Computed values

| Crystal | Space group | System | Theory | Remark | Surface energy [J/m²] |
|---|---|---|---|---|---|
| YRhBi₂ (1 0 0) | P4/nmm | 6.8 Å thick film | PBEsol | - | 0.9 |
| Y₃Pd₂Zn (10-10) | P-3m1 | 12.8 Å thick film | HISS | doubtful: it includes the strain energy of another functional's geometry | 1.2 |
| Ba₂Ga₃Si (11-20) | P-6m2 | 4.3 Å thick film | HSE06 | doubtful: it includes the strain energy of another functional's geometry | 0.7 |
| BaMgAu₂Zn (1 0 0) | I-4m2 | 6.5 Å thick film | HISS | doubtful: it includes the strain energy of another functional's geometry | 0.7 |
| CoPt (1 0 0) | P4/nmm | 10.7 Å thick film | PBEsol | - | 2.3 |
| RhAu₃Cu₄ (1 0 0) | C2/m | 4.0 Å thick film | r2SCAN | - | 1.5 |
| Zr₆C₅O (0 1 0) | C2/m | 14.8 Å thick film | HSE06 | doubtful: it includes the strain energy of another functional's geometry | 4.1 |
| CdHg₂Te₃ (1 0 0) | I-4m2 | 4.6 Å thick film | PBEsol | - | 0.2 |
| CrCuAl | P4/nmm | (001) surface, 8.4 Å film | SevenNet-l3i5 (machine-learned potential) | - | 1.5 |
| MnCoZn₂ (1 0 0) | I4/mmm | 7.3 Å thick film | r2SCAN | - | 1.7 |
| WSi | P4/nmm | (100) surface, 11.0 Å film | rev-vdW-DF2 | doubtful: it includes the strain energy of another functional's geometry | 3.3 |
| Au₈InSn₂ (0 0 1) | C2/m | 12.9 Å thick film | PBEsol | - | 0.6 |
| MgMnBi₂S₄Cl₂ (0 1 0) | C2/m | 5.7 Å thick film | PET-OMat-S (machine-learned potential) | not the ground state | 0.5 |
| Ru₂BiO₆ (11-20) | P-31m | 7.8 Å thick film | r2SCAN | - | 1.2 |
| Zr2Nb2CN3 | R3m | (11-20) surface, 7.9 Å film | SevenNet-0 (machine-learned potential) | - | 1.9 |
| VHfTaO₆ (1 0 0) | P4₂nm | 4.7 Å thick film | HSE06 | - | 1.2 |